First-principles data

formula & system & method & remark & result \\
\hline
B_Rh in RhSi(011) (structure type MnP, Si termination, depth 3.3 Å) & unit cell with b < a < c, B leaves the site during geometry optimization & BEEF-vdW on rescaled rev-vdW-DF2 geometries & the same calculation in rev-vdW-DF2 missed its lab check on pure metals & B-on-Rh defect formation energy E$_f$ (chemical potentials: gas-phase BH$_3$ − 3/2 H$_2$ for B, elemental solid for Rh) 2.66 eV \\
one C-for-Si substitution 1.4 Å deep in NiSi$_2$(111) with Si termination & C moves off-site on relaxation & rev-vdW-DF2 & this method missed its lab check on pure metals; metastable, as a structure with a displaced host atom lies lower & formation energy of substitutional C at the Si site with respect to CH$_4$(g) − 2 H$_2$(g) and Si(s) 4.70 eV \\
single Ga-for-Ni substitution 4.2 Å under the mixed Al–Ni termination of NiAl(110) & - & r2SCAN+rVV10 on rescaled rev-vdW-DF2 geometries & the same calculation in rev-vdW-DF2 missed its lab check on pure metals & Ga_Ni defect formation energy with chemical potentials from gas-phase GaH$_3$ minus 3/2 H$_2$ for Ga and the ferromagnetic elemental solid for Ni 0.36 eV \\
single Ti-for-Ni substitution 1.6 Å under the mixed Ni–Si termination of NiSi(010) & lattice parameters b < a < c & RPBE on rescaled rev-vdW-DF2 geometries & the same calculation in rev-vdW-DF2 missed its lab check on pure metals; a host atom moved far off its site & incorporation energy of Ti in place of Ni with respect to crystalline Ti and ferromagnetic crystalline Ni 0.42 eV; E$_{segr}$ from a like site at 5.0 Å depth to this site (negative if exothermic) -0.89 eV \\
In in place of one Si atom in the top plane of the Ru/Si-terminated CsCl-type RuSi(110) surface & - & BEEF-vdW on rescaled rev-vdW-DF2 geometries & the same calculation in rev-vdW-DF2 missed its lab check on pure metals & In-on-Si defect formation energy E$_f$ (chemical potentials: gas-phase InH$_3$ − 3/2 H$_2$ for In, elemental solid for Si) -2.03 eV; E$_{segr}$ from a like site at 4.2 Å depth to this site (negative if exothermic) -2.29 eV \\
Si-terminated TaSi$_2$(10$\bar{1}$2) with one Ta atom 4.2 Å below the surface replaced by Ge & - & RPBE on rescaled rev-vdW-DF2 geometries & the same calculation in rev-vdW-DF2 missed its lab check on pure metals & Ge-for-Ta substitution energy vs. solid germanium and tantalum 4.30 eV \\
Sb substituting for one Ti atom at a depth of 1.3 Å in Al-terminated γ-TiAl(110) & indices given with respect to the four-atom unit cell & r2SCAN+rVV10 on rescaled rev-vdW-DF2 geometries & the same calculation in rev-vdW-DF2 missed its lab check on pure metals; the slab may have a lower magnetic state & Sb-on-Ti defect formation energy E$_f$ (chemical potentials: gas-phase SbH$_3$ − 3/2 H$_2$ for Sb, elemental solid for Ti) -1.30 eV; E$_{segr}$ from a like site at 4.2 Å depth to this site (negative if exothermic) -0.96 eV \\
P in place of one Ir atom 0.6 Å below the Si-terminated IrSi(011) surface & axes b < a < c, P relaxes off the site & rev-vdW-DF2 & this method missed its lab check on pure metals & P-on-Ir defect formation energy E$_f$ (chemical potentials: gas-phase PH$_3$ − 3/2 H$_2$ for P, elemental solid for Ir) 0.48 eV \\
substitutional F at a site 4.2 Å below the Ru(0001) surface & - & BEEF-vdW on rescaled rev-vdW-DF2 geometries & the same calculation in rev-vdW-DF2 missed its lab check on pure metals & reaction energy for substituting F for Ru, consuming HF(g) and yielding ½ H$_2$(g) and Ru(s) 4.27 eV \\
P in place of one Si atom in the top plane of the Si/Ti-terminated C54-TiSi2(131) surface & a < b < c setting & rev-vdW-DF2 & this method missed its lab check on pure metals & P-on-Si defect formation energy E$_f$ (chemical potentials: gas-phase PH$_3$ − 3/2 H$_2$ for P, elemental solid for Si) -1.20 eV; E$_{segr}$ from a like site at 4.6 Å depth to this site (negative if exothermic) -0.42 eV \\
one As-for-Al substitution 5.3 Å deep in Al$_3$Ta(110) with Al termination & - & rev-vdW-DF2 & this method missed its lab check on pure metals & As-on-Al defect formation energy E$_f$ (chemical potentials: gas-phase AsH$_3$ − 3/2 H$_2$ for As, elemental solid for Al) 0.04 eV \\
one In-for-Si substitution 0.4 Å deep in NbSi$_2$(10$\bar{1}$2) with Si termination & - & RPBE on rescaled rev-vdW-DF2 geometries & the same calculation in rev-vdW-DF2 missed its lab check on pure metals & In-on-Si defect formation energy E$_f$ (chemical potentials: gas-phase InH$_3$ − 3/2 H$_2$ for In, elemental solid for Si) -1.42 eV; E$_{segr}$ from a like site at 4.1 Å depth to this site (negative if exothermic) -1.73 eV \\
single I-for-Sc substitution 4.9 Å under the mixed Al–Sc termination of Al$_3$Sc(111) & - & BEEF-vdW on rescaled rev-vdW-DF2 geometries & the same calculation in rev-vdW-DF2 missed its lab check on pure metals & reaction energy for substituting I for Sc, consuming HI(g) and yielding ½ H$_2$(g) and Sc(s) 5.51 eV \\
Si-terminated Mo$_3$Si(110) with one Mo atom 1.5 Å below the surface replaced by I & I moves off-site on relaxation & r2SCAN+rVV10 on rescaled rev-vdW-DF2 geometries & the same calculation in rev-vdW-DF2 missed its lab check on pure metals; metastable, as the impurity lies lower away from the site & reaction energy for substituting I for Mo, consuming HI(g) and yielding ½ H$_2$(g) and Mo(s) 1.94 eV; E$_{segr}$ from a like site at 4.1 Å depth to this site (negative if exothermic) -3.67 eV \\
Sn in place of one Al atom 4.7 Å below the Al-terminated θ-CuAl2(001) surface & - & BEEF-vdW on rescaled rev-vdW-DF2 geometries & the same calculation in rev-vdW-DF2 missed its lab check on pure metals & substitutional energy of Sn at the Al site (reference states: crystalline α-Sn and Al) 0.80 eV \\
B in place of one Ru atom 4.2 Å below the Al/Ru-terminated RuAl(110) surface & B relaxes off the site & BEEF-vdW on rescaled rev-vdW-DF2 geometries & the same calculation in rev-vdW-DF2 missed its lab check on pure metals & B-on-Ru defect formation energy E$_f$ (chemical potentials: gas-phase BH$_3$ − 3/2 H$_2$ for B, elemental solid for Ru) 1.43 eV \\